Calculated properties

formula; system; method; remark; O K-edge NEXAFS onset shift referenced to the same atom without the defect [eV]; shift in the center of gravity of the O K-edge absorption relative to the same atom without the defect [eV]
amorphous In-Ga-Zn-O (In:Ga:Zn = 1:1:2); "O atom (of a hydroxyl; neighbours Ga at 1.87 Å (which has 4 O), Zn at 1.93 Å (4 O); H at 1.012 Å; 1.01 Å from the defect) at interstitial H (charge +1; as a hydroxyl; nearest metals Zn at 2.3 Å, Ga at 2.4 Å, Ga at 2.7 Å, Zn at 2.9 Å and Zn at 3.1 Å)"; LAK with a full core hole on r²SCAN geometries; "such values missed their lab check; a learned potential made the glass; includes a lasting rearrangement of the glass"; 1.72; 1.22